Q: What does r2SCAN+U give for the neutral Vac_{V} defect in tetragonal MgO9V4 [P4/n, tetragonal] (at the V-rich extreme)?
A: The formation enthalpy is 5.19 eV.

Task: estimate the DFT (r2SCAN) result for orthorhombic Ag2GeS2Se [Cmc21, orthorhombic].
Answer: high-frequency dielectric constant ε∞ (r2SCAN) 7.91